DFT results

formula	symmetry	system	functional	remark	result
Te2SO7	Pmn21	-	r2SCAN+rVV10	-	upper bound on the polarization switching barrier 140 meV per atom; upper bound to the double-well depth of the polar distortion 140 meV per atom
ScIr2Si2	I4/mmm	193Ir Mössbauer spectrum	DFT-r2SCAN	-	iridium quadrupole splitting Δ 0.33 mm/s; zz component of the Ir electric-field-gradient tensor in its principal axis system 2.14 ×10²¹ V/m²; asymmetry parameter of the electric field gradient at Ir 0.00
TlHgAsS3	Cmce	-	HSE06 + spin-orbit coupling	-	ratio of a-axis electrical conductivity to relaxation time at 900 K without doping 1.8e-05 ×10¹⁸ per Ω m s; intrinsic σ/τ along b at 900 K 1.3e-05 ×10¹⁸ per Ω m s; undoped electrical conductivity over relaxation time along the c axis at 900 K 4.1e-05 ×10¹⁸ per Ω m s
Ir1 Pt5 Se12	C2/m	193Ir Mössbauer resonance	r2SCAN+rVV10	-	iridium quadrupole splitting Δ 1.93 mm/s; zz component of the Ir electric-field-gradient tensor in its principal axis system 12.5 ×10²¹ V/m²; asymmetry parameter of the electric field gradient at Ir 0.01
Ba2GaNbO6	Fm-3m	Nb on Ga's site, in the growth that favours it most	r2SCAN with HSE06 band edges	further charges may be stable	formation energy with the Fermi level at midgap -1.77 eV
Hf1 O7 Si2 Sn1	C2	Al-on-Hf substitution, at the defect's most favorable μ limit	r2SCAN with HSE06 band edges	-	formation energy with the Fermi level at midgap 0.16 eV
Sc6IrIn5	Immm	193Ir Mössbauer spectrum	DFT-r2SCAN	-	iridium quadrupole splitting Δ -1.88 mm/s; zz component of the Ir electric-field-gradient tensor in its principal axis system -11.8 ×10²¹ V/m²; asymmetry parameter of the electric field gradient at Ir 0.42
La3SbO3	C2/m	O on Sb's site	DD-RSH-CAM	-	donor level (+/0) above E_v 0.43 eV; donor level (+/0) below E_c 0.98 eV
MgV5O12	P1	-	r2SCAN+U	-	rms vibrational amplitude of magnesium along a single axis at T = 0 K 0.054 Å; rms vibrational amplitude of vanadium along a single axis at T = 0 K 0.041 Å; rms vibrational amplitude of oxygen along a single axis at T = 0 K 0.064 Å
Au2 Ca6 Ga1	Fmmm	197Au Mössbauer resonance	DFT-r2SCAN	-	gold quadrupole splitting Δ -0.52 mm/s; zz component of the Au electric-field-gradient tensor in its principal axis system -4.85 ×10²¹ V/m²; asymmetry parameter of the electric field gradient at Au 0.07
α-molybdenum digermanide	-	valence-band holes	r2SCAN + spin-orbit coupling	The undoped crystal's own electrons and holes change the coefficient by 10 μV/K or more up to 10²¹ per cm³ at 300 K, up to 10²¹ at 600 K and up to 10²¹ at 900 K, and the second set's often at heavier doping and lower temperature too. Those values, of which some even have their sign reversed, hang on the overlap, and on giving electrons and holes the same relaxation time	900 K Seebeck coefficient when doped to 1e+20 carriers per cubic centimeter -1 μV K⁻¹
Ca6 Mg1 Rh2	Immm	-	DFT-r2SCAN	-	ρλ along the worst axis 47.2 ×10⁻¹⁶ Ω m²